First-principles data

A freestanding nanowire (growth direction [110], diameter 0.64 nm) of ScAl (Pm$\bar{3}$m) (8 atoms/cell, cell formula Al$_{4}$Sc$_{4}$) was studied in RPBE on rescaled r2SCAN geometries, where its DOS at E$_{F}$ equals 1.01 states/(eV atom). Within RPBE at r2SCAN's lattice, a fluorine substitutional in carbon (Fd$\bar{3}$m) (charge -2, C1 symmetry, atom: the defect's F, with 1 C as neighbours) is found to have an Einstein wavenumber ν̃_E in the stiffest direction with the remaining atoms held fixed of 847 cm⁻¹. Within HSE06 (relaxed in HSE06) + transition-state theory with r2SCAN prefactors, interstitial H in amorphous Ga2O3 (180-atom sample no. 6) (remark: a learned potential made the glass; the activation energy is too high, to judge by measurements) is found to have a common logarithm of the defect's effective diffusion coefficient in cm² s⁻¹, 100 °C, E$_{F}$ = E$_{C}$, trapping at charge -1 included of -22.7, a common logarithm of the defect's effective diffusion coefficient in cm² s⁻¹, 200 °C, E$_{F}$ = E$_{C}$, trapping at charge -1 included of -18.3, a common logarithm of the defect's effective diffusion coefficient in cm² s⁻¹, 300 °C, E$_{F}$ = E$_{C}$, trapping at charge -1 included of -15.4 and a common logarithm of the defect's effective diffusion coefficient in cm² s⁻¹, 400 °C, E$_{F}$ = E$_{C}$, trapping at charge -1 included of -13.3. The reaction Zn* + SMe2(g) → Zn(SMe2)* at a top Zn atom (originally bonded to 4 Cl) on δ-ZnCl$_{2}$ cut to expose its (100) plane (1.82 nm² surface cell) was studied in rev-vdW-DF2//r2SCAN+rVV10 (remark: not checked against measurements), where its ΔE$_{uptake}$ of the ligand equals -0.66 eV. Within r2SCAN+rVV10, wurtzite Zn$_{0.67}$Mg$_{0.33}$O doped with In (4.17% of cation sites), charge-compensated by cation vacancies (2.08% of cation sites) (zero stress, single Zn$_{29}$Mg$_{16}$In$_{2}$O$_{48}$ SQS, homogeneous polarization switching via the nonpolar h-BN-like phase) (remark: not checked against measurements) is found to have a polarisation switching barrier of 28.5 meV per formula unit, an energy offset of the reversed-polarization state from the starting state, without dopant migration of 0.1 meV per formula unit and a half the switched polarization along c of 75.0 μC/cm². polar orthorhombic (Pca21) Hf0.5Zr0.5O2 with N on 3.12% of the anion sites and compensating vacancies on 1.56% of the O sites ((001) film at -2% biaxial strain, one quasi-random Hf16Zr16O61N2 cell, single domain, axis 1 the long one and 3 along the polarization as counted from fluorite) was studied in PBEsol (remark: not checked against measurements; functionals disagree widely), where its piezoelectric coefficient e$_{33}$ equals -0.51 C/m². Within ωB97M-V/SMD//B3LYP-D4, the transition state for aqueous cleavage of the Mo-O bond in the MoO$_{2}$(OH)-OMoO$_{2}$OH cluster model of MoO$_{3}$ by OH⁻ (no further explicit waters, etchant at 1 mol/L, hydrolysis; at this point: Mo-O breaks) is found to have a Wiberg bond order (WBO) of the molybdenum–oxygen bond to the leaving group of 0.07, an IAO partial charge of the central Mo of 1.93 e and an IAO charge q(O) of the leaving atom of -0.78 e. Within HSE06 on r2SCAN geometries, Ta interstitial in hydrogenated amorphous silicon carbonitride (a-SiCN:H, 39 at.% H) (charge +2, Fermi level at the gap centre, ⟨lowest-energy site⟩ averaged over the simulation cells) (remark: not checked against measurements; the glass is a bond-switching model; the glass settled further in some cells) is found to have a solution energy relative to a free Ta atom of -3.82 eV.